compound & space group & system & theory & result \\
\hline
tetragonal Ga$_2$In & I4/mmm, tetragonal & (001) in-plane biaxial strain of +3%, no out-of-plane cell relaxation & PBEsol & density of states within about 0.2 eV of the Fermi level 0.428 states/eV per atom; mean Fermi velocity 13.04 10⁵ m/s \\
Nb3MoRu2 & P4/mmm & -2% biaxial strain in the (001) plane & BEEF-vdW & density of states within about 0.2 eV of the Fermi level 0.860 states/eV per atom; mean in-plane stress, positive in tension -6.816 GPa \\
orthorhombic Ag$_3$Cu$_2$Mn$_3$ & Immm, orthorhombic & - & r2SCAN & density of states within about 0.2 eV of the Fermi level 0.445 states/eV per atom; spin polarisation near the Fermi level -35.49 %; largest spin moment on one atom 4.133 μB \\
cubic AuSn & Pm-3m, cubic & - & HSE06 & density of states within about 0.2 eV of the Fermi level 0.362 states/eV per atom; mean Fermi velocity 14.86 10⁵ m/s; energy relative to the P63/mmc structure 182.2 meV/atom \\
ScTi2Mn3 & P4/mmm & - & PBEsol & density of states within about 0.2 eV of the Fermi level 1.070 states/eV per atom; spin polarisation near the Fermi level -69.83 %; largest spin moment on one atom 1.360 μB \\
orthorhombic InHgPdPt & Pmmm, orthorhombic & P = 16 GPa & rSCAN & density of states within about 0.2 eV of the Fermi level 0.389 states/eV per atom; mean Fermi velocity 7.382 10⁵ m/s \\
tetragonal ZnZrMg & P4/nmm, tetragonal & - & SOGGA11 & density of states within about 0.2 eV of the Fermi level 0.613 states/eV per atom \\
tetragonal TcBa$_2$Se$_4$ & I4/mmm, tetragonal & ε$_{biax}$ = +2.4% in the (100) plane & vdW-DF3-opt2 & density of states within about 0.2 eV of the Fermi level 0.624 states/eV per atom \\